Calculations on monoclinic rubidium metaphosphate (Cc, No. 9) with DD-r2SCANH with spin-orbit coupling yield a calculated bandgap of 9.73 eV.
With r2SCAN, we obtain for hexagonal LuRbSe2 (P6_3/mmc, No. 194) a calculated bandgap of 2.49 eV.
Calculations on CrZrF6 (I4/mmm) with r2SCAN+rVV10 yield a calculated bandgap of 1.10 eV.
With r2SCAN, we obtain for trigonal osmium tetrachloride (P-31m, No. 162) a calculated bandgap of 0.37 eV.
Calculations on tetragonal BaO6SrTc2 (P4/mmm, No. 123) with HSE06 yield a calculated bandgap of 2.84 eV.
Calculations on orthorhombic Be3Ni2Ti (Pmn2_1, No. 31) with r2SCAN yield a calculated bandgap of 0.10 eV.
Calculations on cubic CaCeF6 (Fm-3m, No. 225) with r2SCAN yield a calculated bandgap of 3.55 eV.
With HSE06, we obtain for orthorhombic BaLu2O5Zn (Imm2, No. 44) a calculated bandgap of 4.35 eV.
With HSE06, we obtain for monoclinic Br3La3S2Te (P2_1/m, No. 11) a calculated bandgap of 2.95 eV.
Calculations on La(CN2)Cl (Pnma) with DD-r2SCANH with spin-orbit coupling yield a calculated bandgap of 5.51 eV.
Calculations on SnHPO3 (Cc) with HSE06 yield a calculated bandgap of 4.41 eV.
Calculations on monoclinic BeBiCl5 (P2_1/c, No. 14) with r2SCAN+rVV10 yield a calculated bandgap of 3.63 eV.